Mo1 Ta5 in No. 164, vanadium dopant on a molybdenum site, 1 in 6 by MACE-MPA-0 (machine-learned potential) -> energy of substitution 0.5 eV
HfSi2 (hafnium disilicide) in No. 15, lead dopant on a silicon site (next to 6 Hf and 2 Si), 1 in 20 by DFT-HSE06 -> energy of substitution 2.4 eV
ordered Cd0.25Hg0.25Zn0.5Te in No. 25, magnesium dopant on a zinc site, 1 in 8 by DFT-r2SCAN -> energy of substitution -1.0 eV
Nb3Si2 in P4/mbm, Zr substituting for Nb (6-fold site), 1 in 18 by vdW-DF2 (remark: doubtful: it includes the strain energy of another functional's geometry) -> energy of substitution -0.6 eV
K2SnZrSe4 in P2/m, Hf substituting for Zr, 1 in 4 by DFT-HSE06 -> energy of substitution 0.2 eV
Bi5 Fe2 O12 in No. 2, sulfur dopant on an oxygen site (site 3 of 4), 1 in 24 by DFT-r2SCAN (remark: not the ground state) -> energy of substitution 2.3 eV
skippenite (Bi2Se2Te) in No. 166, ruthenium dopant on a bismuth site, 1 in 14 by DFT (LDA) (remark: doubtful: it includes the strain energy of another functional's geometry) -> energy of substitution 1.3 eV
Au1 La1 Sb1 in No. 194, tin dopant on an antimony site, 1 in 12 by r2SCAN+D3(BJ)+SOC (remark: doubtful: it includes the strain energy of another functional's geometry) -> energy of substitution 0.6 eV
ordered Hf0.5Ti0.5SSe in No. 10, antimony dopant on a titanium site, 1 in 4 by rev-vdW-DF2 -> energy of substitution 3.5 eV
Bi2 Rb1 in No. 227, lead dopant on a bismuth site, 1 in 16 by r2SCAN+rVV10 (remark: doubtful: it includes the strain energy of another functional's geometry) -> energy of substitution 0.4 eV
ordered Sn0.0625Ge0.75Si0.1875 in No. 6, indium dopant on a germanium site (site 12 of 12), 1 in 24 by DFT (LDA) (remark: doubtful: it includes the strain energy of another functional's geometry) -> energy of substitution 0.9 eV
ordered Mg0.5Hg0.5S in No. 166, antimony dopant on a sulfur site, 1 in 14 by DFT-HSE06 (remark: doubtful: it includes the strain energy of another functional's geometry) -> energy of substitution 2.8 eV
stannite-type Cu2CdSiTe4, rhenium dopant on a cadmium site, 1 in 4 by SevenNet-0 (machine-learned potential) -> energy of substitution 2.6 eV
CuAl2-type Ta2Ni, silver dopant on a nickel site, 1 in 8 by SevenNet-l3i5 (machine-learned potential) -> energy of substitution 2.5 eV
Br2 Cl1 Y1 in No. 12, tellurium dopant on a bromine site, 1 in 16 by r2SCAN+D3(BJ) -> energy of substitution 2.9 eV
C4 Mo1 N1 Ti4 in No. 166, bismuth dopant on a molybdenum site, 1 in 4 by DFT-PBEsol -> energy of substitution 7.8 eV